Formula	Case	Functional	Remark	Result
gaseous Ni(EtCp)(OH)	name: (ethylcyclopentadienyl)(hydroxo)nickel	binary-encounter-Bethe (BEB) theory on Hartree-Fock orbitals with an ωB97M-V threshold	not checked against measurements; its ionization threshold is unsure; Hartree-Fock's electronic state may differ from DFT's	maximum total electron ionization cross section σ$_{max}$ 19.2 Å²; energy of the electron-impact ionisation cross-section maximum 83 eV
the aqueous reaction H2SO4 + In(OH)2(AsH2)(H2O) → S(O)2(OH)(OIn(OH)2(H2O)) + AsH3	undissociated molecules at 1 mol/L in pure water, no explicit solvent	ωB97M-V/SMD//B3LYP-D4	checked against only a few measurements	Δ$_{r}$G(25 °C) -45.5 kJ/mol; electronic energy change of the reaction -57.5 kJ/mol